DFT results

r2SCAN + SOC predicts that electron carriers in Fe2P-type Pt2Ge (remark: The undoped crystal's own electrons and holes change the coefficient by 10 μV/K or more up to 10²¹ per cm³ at 300 K, up to 10²¹ at 600 K and up to 10²¹ at 900 K, and the second set's often at heavier doping and lower temperature too. Those values, of which some even have their sign reversed, hang on the overlap, and on giving electrons and holes the same relaxation time. HSE06 gives these bands no gap) has a Seebeck coefficient at 900 K (doping 1e+18 per cm³) of 8 μV/K, a Seebeck coefficient at 900 K (doping 1e+19 per cm³) of 8 μV/K, a Seebeck coefficient at 900 K (doping 1e+20 per cm³) of 8 μV/K and a Seebeck coefficient at 900 K (doping 1e+21 per cm³) of 8 μV/K.
r2SCAN gives TaO2F (Imma, No. 74) (remark: has imaginary modes) an electronic permittivity of 3.93, a refractive index of 1.98, a birefringence of 0.349, a reflectance below the gap of 0.108, an electronic polarisability of 7.15 Å³ per formula unit and a highest polar longitudinal frequency of 1081 cm-1.
HSE06 predicts that C10H8MnN6O4S2 (P-1, No. 2) has an electronic permittivity of 3.53, a refractive index of 1.88, a birefringence of 0.407, a reflectance below the gap of 0.093 and an electronic polarisability of 37.9 Å³ per formula unit.
r2SCAN predicts that BiZn2ScO6 (R3, No. 146) (remark: signs depend on the cell's orientation) has a Pockels coefficient (r13) of 5.64 pm/V, a Pockels coefficient (r51) of 3.25 pm/V, a Pockels coefficient (r22) of 0.77 pm/V, a Pockels coefficient (r41) of -0.39 pm/V, a Pockels coefficient (r11) of -0.28 pm/V and a Pockels coefficient (r33) of -0.10 pm/V.